Hf4TiN4(001) surface in I4/m, 9.0 Å film by PET-MAD-S 1.6 (machine-learned potential) → surface energy per unit area 1.72 J/m²
MnCo2Bi3S6 in C2/m by PET-OMat-S (machine-learned potential) → isotropic aggregate V_S 1.885 km/s, Debye temperature from elastic constants 230.9 K
Na2HOBr(010) surface in P21/m, 7.4 Å film by HLE16 → conduction band minimum below the vacuum level 1.71 eV
TiGeTe4, neutral point defect Te(Ti) in a sheet, 36-atom cell, from the pure elements by DFT (LDA) (remark: doubtful: it includes the strain energy of another functional's geometry) → formation energy E_f 3.29 eV
Co3RuNi2Ga6 in I4mm by TM → density of states within about 0.4 eV of the Fermi energy 0.414 states/eV per atom, spin polarization ratio near the Fermi energy 12.31 %, largest local magnetic moment (spin contribution) 0.518 μB
K2H6CoP2O8 in C2/m, point defect S(O) (2-fold site), 1 in 16 by hybrid DFT (HSE06) → a 12.82 Å, unit-cell parameter b 5.458 Å, lattice parameter c 7.582 Å, mean distance between the dopant and its 2 nearest neighbours 1.640 Å, change in average atomic volume 4.579 %
Sc4Pd2AuGa in R-3m, (10-10) surface, 5.4 Å film by r2SCAN+SOC → density of states within about 0.2 eV of the Fermi energy 0.736 states/eV per atom
CrRh2(10-10) surface in P-62m, 12.2 Å film by DFT (r2SCAN) (remark: doubtful) → surface energy per unit area 1.76 J/m²
HfZr2C3 in P-3m1 by hybrid DFT (HSE06) → density of states within about 0.2 eV of the Fermi energy 0.102 states/eV per atom
Cs3GaF6 in R-3 by r2SCAN+SOC (remark: doubtful) → hole effective mass (harmonic mean over directions) 5.530 m₀
AcHgO6I in P312 by B1WC → theoretical max. energy gap near E_F 2.909 eV, theoretical E_gap (HOMO-LUMO) 2.909 eV
tetragonal YNbO4(001) surface, 13.6 Å film by SCAN+rVV10 → VBM depth below vacuum 7.60 eV
Ba2Si3O8(001) surface in P21/c, 13.9 Å film by vdW-DF2 → theoretical band gap E_g 0.92 eV
Fe2PtNi in I4/mmm, point defect Ru(Fe), 1 in 16 by hybrid DFT (HSE06) (remark: doubtful: it includes the strain energy of another functional's geometry) → energy of substitution 0.28 eV
MgCd2Se3 in Cm by DSH → theoretical max. energy gap near E_F 2.457 eV, theoretical E_gap (HOMO-LUMO) 2.457 eV
Hf5Si4 in P41212, point defect Ta(Hf) (6-fold site), 1 in 20 by r2SCAN+SOC → density of states within about 0.4 eV of the Fermi energy 0.456 states/eV per atom
Au3Ag3In2 in P3m1, neutral point defect V(In) (next to 3 Ag and 6 In), 32-atom cell by TM → density of states within about 0.4 eV of the Fermi energy 0.344 states/eV per atom
Bi2Si3O9 in P63/m, vanadium on the Bi site, 1 in 4 by DFT (r2SCAN) → a 6.707 Å, lattice parameter c 9.567 Å, mean distance between the dopant and its 3 nearest neighbours 1.885 Å, change in average atomic volume -3.234 %
Sr2Ni3(110) surface in Cmce, 6.7 Å film by DFT (r2SCAN) → density of states within about 0.4 eV of the Fermi energy 1.037 states/eV per atom
HfPd2In in P4/mmm, neutral point defect V(Hf), 32-atom cell by r2SCAN+D3(BJ)-ATM+SOC → density of states within about 0.4 eV of the Fermi energy 0.488 states/eV per atom
VCu2 in Immm by WC → density of states within about 0.4 eV of the Fermi energy 0.855 states/eV per atom
Nb2MoGa2 in P4/mbm, neutral point defect Nb(Ga), 30-atom cell by r2SCAN+D3(BJ)-ATM → density of states within about 0.4 eV of the Fermi energy 0.475 states/eV per atom
MgHgZn3Te5 in Cm, neutral point defect Mg(Zn) (site 3 of 3), 30-atom cell by sX-LDA → theoretical max. energy gap near E_F 1.201 eV, theoretical E_gap (HOMO-LUMO) 1.201 eV
TiMnO4 in P21/c, neutral Mn vacancy, 36-atom cell by DFT (r2SCAN) → total spin magnetic moment of the cell 0.998 μB, largest local magnetic moment (spin contribution) 2.503 μB
V9Ir in C2/m, (110) surface, 7.9 Å film by hybrid DFT (HSE06) → density of states within about 0.2 eV of the Fermi energy 0.723 states/eV per atom
NbMo8(110) surface in I4/mmm, 20.0 Å film by DFT-PBEsol → theoretical band gap E_g 0.00 eV
Hf4ZrCu(110) surface in P4/mmm, 8.8 Å film by TM → electron work function 3.98 eV
CsCl-type TiRu(110) surface, 12.9 Å film by DFT (LDA) → electron work function 4.38 eV
Ta2CrRu3 in R-3m by DFT-PBEsol → formation energy from the elements -0.13 eV/atom
Ga8Al3 in C2/m by DFT (r2SCAN) → theoretical band gap E_g 0.00 eV
Mg4Au2In(10-11) surface in R-3m, 7.9 Å film by hybrid DFT (HSE06) → theoretical band gap E_g 0.00 eV
Zn4SeS2Te in I-4 by Stillinger-Weber (force field) → isotropic aggregate V_S 2.687 km/s, Debye temperature from elastic constants 315.6 K